Computed values

crystal  space group  functional  result
Sn2Ta2O9  C2/c  r2SCAN  net moment 0.00 μB per atom
GaSiAsSe  No. 160  r2SCAN+D4  bulk modulus 33 GPa